Simulation summary

[r²SCAN] Ca3 Na1 S3 Si1 (space group I-43m), neutral missing S atom: change in net spin moment caused by a single vacancy = 0.00 μB
[r²SCAN] K1 Li5 Nb6 O12 (space group R-3m): B0 = 164 GPa
[r²SCAN] Pt2 Sb1 Sn1 (space group P-6m2): G = 43 GPa, modulus of elasticity in tension = 117 GPa
[r²SCAN] Hf1 N8 Y7 (space group Fm-3m): mean atomic volume = 14.2 Å³ per atom
[r2SCAN+D4] H2 Hf2 N2 O1(0001) slab (space group R-3m): γ_surf = 0.20 J/m2
[r²SCAN] Ta1 W1 (space group Cmmm): E_f = -0.06 eV/atom
[HSE06] Ge3 Nd2 O9 (space group P-1) (remark: 4f levels left out): computed direct gap Eg^dir = 5.14 eV
[r2SCAN+rVV10] Br1 O2 V1 (space group P2_1/m): mean atomic volume = 17.6 Å³ per atom
[r2SCAN+rVV10] Mo1 Nb1 S1 (space group P4/nmm): mean atomic volume = 16.5 Å³ per atom
[r²SCAN] MoMn2FeSn8 (space group P422): magnetic moment per atom = 0.77 μ_B/atom
[r²SCAN] V3S4 (trivanadium tetrasulfide) (space group P1): maximum local magnetic moment = 2.23 μB, μ0M = 0.03 T, magnitude of the spin polarisation P at the Fermi energy = 5 %
[r2SCAN+U+rVV10] Ba1 Cu3 O4 (space group Cmmm): E_f = -1.34 eV/atom